Simulation summary

non-crystalline InGaZnO4 formed by cooling at 270 kelvin per picosecond, In atom (neighbours O at 2.10, 2.11, 2.12 and 2.27 Å; nearest metal In at 2.92 Å; 1.49 Å from the defect) at an O vacancy (charge +1; the missing O was bonded to 3 In and 1 Ga; nearest metals In at 1.5 Å, In at 2.1 Å, In at 2.4 Å, Ga at 2.8 Å and In at 3.6 Å)
functional: r2SCAN
remark: a learned potential made the glass; this form is never the stable one in HSE06
s-projected atomic spin population (PAW sphere): 0.036 electrons
p contribution to the atom's net spin in its projector augmented-wave (PAW) sphere: 0.016 electrons
net spin of d character in the atom's projector augmented-wave sphere: 0.007 electrons